hexagonal Ba$_3$BeO$_3$Te (space group P6$_3$/mmc, #194) by r²SCAN with independent particles and HSE06's gap, at 589 nm -> double refraction at 589 nm (if that is longer than the direct-gap wavelength) 0.081, real part of the refractive index at 589 nm (provided the direct gap exceeds the photon energy) 2.06
tetragonal Ta$_2$Os (space group I4/mmm, #139) by DFT (r2SCAN) -> E$_f$ -0.3 eV per atom
tetragonal ThRh$_2$Si$_2$ (space group I4/mmm, #139) by DFT (r2SCAN) -> r2SCAN resistivity of a square wire of width 8 nm at 300 K 24.2 μΩ cm
orthorhombic hafnium nitride bromide (HfNBr) (space group Pmmn, #59) by r²SCAN+D4 -> DOS effective mass of electrons m$_{de}$ 1.41 m_0, closest approach in energy of the next band to the lowest conduction band in the vicinity of the CBM 1.07 eV, electron effective mass in the lightest direction 0.32 m_0, energy of the next band above the CBM at the same k-point, relative to the CBM 1.16 eV, hole density-of-states effective mass 1.36 m_0, closest approach in energy of the top valence band to the next lower band around the VBM 0.65 eV
tetragonal Be$_2$SnS$_4$ (space group I$\bar{4}$, #82) by DFT (r2SCAN) -> DOS effective mass of electrons m$_{de}$ 0.46 m_0, electron effective mass in the lightest direction 0.30 m_0, maximum directional electron effective mass 1.17 m_0, energy of the next band above the CBM at the same k-point, relative to the CBM 0.88 eV, hole density-of-states effective mass 2.58 m_0, minimum eigenvalue of the hole effective-mass tensor 1.01 m_0
hexagonal Cs$_2$Rb (space group P6$_3$/mmc, #194) by DFT (r2SCAN) -> volume 114 Å3/atom
hexagonal Mg$_7$Bi (space group P$\bar{6}$m2, #187) by DFT (r2SCAN) -> E$_f$ 0.0 eV per atom
Y3H2 (space group P63/mmc) by r²SCAN+rVV10 -> density ρ 4.35 g/cm³, signed distance to the hull of all other phases (positive above) 19 meV atom⁻¹, crystal binding energy relative to isolated atoms 4.02 eV per atom, N(E$_F$) 0.53 per eV per atom
tetragonal YZnAsO (space group P4/nmm, #129), temperature: 300 by DFT (r2SCAN) -> r2SCAN-BTE phonon thermal conductivity at 300 K, maximised over all directions 6.44 W/mK, isotropic average of the lattice thermal conductivity tensor at 300 K without isotopic disorder (phonon Boltzmann equation, r2SCAN meta-GGA) 5.26 W/mK, τ$_{4ph}$⁻¹/τ$_{tot}$⁻¹ for heat-carrying modes (r2SCAN-BTE, T = 300 K) 8 %, phonon mean free path at 50% cumulative lattice thermal conductivity at 300 K (BTE, r2SCAN) 14.2 nm
rhombohedral BaSrNH (space group R3m, #160) by r²SCAN+rVV10 -> volume 21 Å3/atom
orthorhombic LaLuS$_3$ (space group Cmcm, #63) by DFT (r2SCAN) -> density ρ 5.76 g/cm³, signed distance to the hull of all other phases (positive above) -10 meV atom⁻¹, crystal binding energy relative to isolated atoms 5.87 eV per atom
tetragonal Sr$_2$HfZrO$_6$ (space group I4/m, #87) by GW (G0W0 from r²SCAN) -> theoretical bandgap 6.1 eV
orthorhombic NaPbScS$_3$ (space group Imm2, #44) by DFT (r2SCAN) -> density ρ 4.55 g/cm³
PaBi (space group R-3m) by DFT (r2SCAN) -> magnetic moment 0.0 Bohr magnetons per atom
monoclinic sodium hydrogen selenide (NaHSe) (space group P2$_1$/m, #11) by rev-vdW-DF2 -> magnetic moment 0.0 Bohr magnetons per atom
tetragonal Y$_3$InP (space group P4/mmm, #123) by a learned potential, which relaxed it where DFT didn't -> volume after relaxation with a machine-learning potential only 26.62 Å3/atom, formation energy ΔE$_f$ predicted by a machine-learned interatomic potential (MLIP) for its own relaxed structure -0.908 eV per atom, MLIP hull distance at the MLIP-optimized geometry 113 meV atom⁻¹
Lu3Ir2Ge3 (space group Cmcm) by r²SCAN, for the best-conducting or the mean polarisation (remark: above a zero of ε1 at 1.50 eV that is too damped to count) -> energy ħω_pl of the lowest plasma resonance (highest-conductivity or mean polarisation) 17.51 eV
rhombohedral PbHgO$_3$ (space group R3c, #161) by DFT (r2SCAN) -> spectral bandwidth of optical hyperbolicity 0.00 eV, CIE 1976 a,b chroma 1, perceptual lightness L* 53, a* 1, b* color value (+ yellow, − blue) -1, α$_{sol}$ (flat surface) 78 %
Sr2PbSe3 (space group P4/mmm) by r²SCAN+rVV10 -> density ρ 5.72 g/cm³, signed distance to the hull of all other phases (positive above) 0 meV atom⁻¹, crystal binding energy relative to isolated atoms 4.33 eV per atom
orthorhombic Ca$_2$Pd$_3$ (space group Immm, #71) by DFT (r2SCAN) -> magnetic moment 0.0 Bohr magnetons per atom
orthorhombic CaTm$_2$S$_4$ (space group Pnma, #62) by DFT (r2SCAN) -> density ρ 5.25 g/cm³, signed distance to the hull of all other phases (positive above) -12 meV atom⁻¹; vs measured: density = 5.25 g/cm³ (orthorhombic)
Li4FeSb2 (space group Cm) by DFT (r2SCAN) -> DOS effective mass of electrons m$_{de}$ 4.91 m_0, electron effective mass in the lightest direction 1.62 m_0, maximum directional electron effective mass 9.78 m_0, energy of the next band above the CBM at the same k-point, relative to the CBM 0.37 eV, hole density-of-states effective mass 0.65 m_0, minimum eigenvalue of the hole effective-mass tensor 0.35 m_0
hexagonal ThRh$_3$B$_2$ (space group P6/mmm, #191) by r²SCAN+rVV10, from the Fermi surface -> average plasma frequency 5.19 eV
trigonal Na$_2$Mg(CO$_3$)$_2$ (space group P$\bar{3}$, #147) by DFT (r2SCAN) -> magnetic moment 0.0 Bohr magnetons per atom